Calculated properties

Within DFT (r2SCAN), a Ga atom (bonded to 4 O; 3.63 Å from the defect) at interstitial H (charge -1; as a hydroxyl; nearest metals In at 2.5 Å, In at 2.7 Å, Zn at 2.8 Å, In at 2.8 Å and In at 3.1 Å) in InGaZnO4 (amorphous, low density, 5.24 g/cm³) (remark: not checked against measurements; a learned potential made the glass; metals trap two of the electrons, and in HSE06 such forms are almost never as stable as charge +1; includes a lasting rearrangement of the glass; without the cell's charged background, about 0.2 eV higher per unit of positive charge; with the core hole its sign may differ) is found to have a Ga 1s binding energy shift in the initial-state approximation, relative to the Ga mean in the pristine film of -0.16 eV and an initial-state Ga 1s core-level binding energy shift relative to the same atom in the defect-free structure of -0.40 eV.